First-principles data

When a freestanding [111]-oriented nanowire, 0.75 nm in diameter, of CoSi (P2₁3) (32 atoms per unit cell, composition Co₁₆Si₁₆) is calculated with r2SCAN meta-GGA (remark: not checked against measurements; partly reconstructed from the ideal cut; magnetic here, unlike the bulk, perhaps spuriously), the excess energy over the bulk crystal (0 K) is 0.907 eV/atom and the excess energy per nominal surface area (0 K) is 2.59 J/m².

When the reaction [C4H10O2Si]H* + HfCl4 → [C4H10O2Si]HfCl3* + HCl at a full inhibitor layer of butyltrihydroxysilane (bound by Si(nBu)(OH)3 + H* → SiC4H11O2* + H2O; 2.8 per nm²), less one molecule per cell, on amorphous SiO₂ with 4.1×10¹⁴ OH/cm² (supercell area 1.45 nm², p_gas = 10 Pa) is calculated with transition-state theory on r2SCAN+rVV10 (remark: not checked against measurements; one patch of a glass that a learned potential made; the slab has a lower form; with estimated vibrations), the log10 of the net rate per site in s⁻¹, ignoring competing reactions (150 °C) is 3.9, the log10 of the net rate per site in s⁻¹, ignoring competing reactions (250 °C) is 4.1 and the log10 of the net rate per site in s⁻¹, ignoring competing reactions (350 °C) is 4.1.

We ran r2SCAN+rVV10 on B_S point defect in suspended monolayer 2H-MoS₂ and found that its most stable charge with Fermi level in mid gap is -1 e.

When an In atom (bonded to 5 O; 3.85 Å from the defect) at interstitial H (charge +1; as a hydroxyl; nearest metals Ga at 2.4 Å, Zn at 2.5 Å, In at 2.9 Å, Zn at 2.9 Å and Zn at 3.0 Å) in amorphous InGaZnO₄ with a low mass density of 5.24 g cm⁻³ is calculated with LAK on r2SCAN geometries (remark: such values missed their lab check, which had only other elements; a learned potential made the glass; includes a lasting rearrangement of the glass), the quadrupole coupling C_Q of ¹¹⁵In is 194 MHz.

We ran HSE06 hybrid DFT on defect complex of Al_Ga and F near the interface of amorphous Al₂O₃ on amorphous InGaZnO₄ (d_int = 2.2 Å (in a-InGaZnO₄, from interface #1)) (remark: one site in one model; a metastable level; this method missed its lab check) and found that its transition level above valence band of amorphous InGaZnO4 (+1/0) is 1.45 eV.

We ran r2SCAN+rVV10 on pseudomorphic W on TiN(111), with a full layer of O in the places of the next N (1 monolayer) (remark: an idealized termination) and found that its work function is 5.30 eV, its shortest distance from the first layer to substrate O is 1.95 Å, its Bader charge per atom of the first layer is 0.39 e, its magnitude of the top layer's Hirshfeld spin moment per atom is 0.00 μB and its top layer's d-band centre relative to the Fermi level is 0.19 eV.

We ran r2SCAN+rVV10//rev-vdW-DF2 on the reaction CH2CCHCCH2* → CH2CCHCCH* + H* on Al/Rh-terminated RhAl(110) (remark: the same calculation in rev-vdW-DF2 missed its lab check; the barrier may be far too high, as the path may not begin at the reactant's lowest pose) and found that its activation barrier from the adsorbed reactant is 0.78 eV.

We ran one-shot HSE06 on r2SCAN+rVV10 orbitals and geometries on an isolated slab with 6 metal-atom layers built from bulk ferroelectric Pca21 ZrO₂ in the (101) orientation (polar axis along c, 3 H₂O adsorbed on each surface and 1 H⁺ transferred from the positive to the negative surface per 37 Å² cell) (remark: not checked against measurements; sensitive to the arrangement of H; the k-mesh can miss a band edge) and found that its electron affinity (from the bulk band edge, polarization's positive face) is 1.86 eV and its electron affinity (from the bulk band edge, polarization's negative face) is 0.61 eV.

When a short-circuited capacitor of tetragonal P4mm BaTiO₃(001) with TiC(001) electrodes (17 cation planes thick, ending in BaO, rock-salt TiC strained to fit the film, abrupt single-domain model) is calculated with PBEsol on r2SCAN+rVV10 geometries (remark: the same calculation in HSE06 missed its lab check; the electrode is strained by up to 8.2%; carriers spilled into the film in r2SCAN+rVV10, so barriers and fields reflect a pinned band edge, not the interface), the electron barrier (interface that the polarization points away from) is -0.21 eV, the electron barrier (interface that the polarization points toward) is 0.01 eV, the hole barrier (interface that the polarization points away from) is 2.04 eV and the hole barrier (interface that the polarization points toward) is 1.82 eV.

When the gas-phase ligand-exchange reaction Si(CH₃)₄ + AlH₃ → SiH(CH₃)₃ + AlH₂(CH₃) is calculated with PW6B95-D3(BJ)//ωB97X-D3(BJ) (remark: not checked against measurements), the activation enthalpy at 298 K (from separated reactants, singlet path) is 79.5 kJ/mol.

We ran RPBE//rev-vdW-DF2 on the reaction CHCHCHC* + O* → CCHCHC* + OH* on Ni(111) and found that its activation barrier from the separately adsorbed reactants is 1.29 eV.

When an O atom (bonded to 1 H at 0.99 Å, 1 Al at 1.83 Å and 1 Ga at 1.96 Å; bonded to the added H; at the interface) at an O vacancy with added 2 H (charge +4; 0.7 Å into the amorphous InGa3Zn2O8 from the interface) in a stack of a-Al₂O₃ on a-InGa₃Zn₂O₈ is calculated with HSE06 ΔSCF (remark: atoms' shifts narrowly missed their lab check; one small model of the interface; includes a wider rearrangement of the stack; the passivant doesn't stay bonded at the defect), the core-level O 1s binding-energy shift (relative to the mean line inside the amorphous InGa3Zn2O8 without the defect) is 2.71 eV.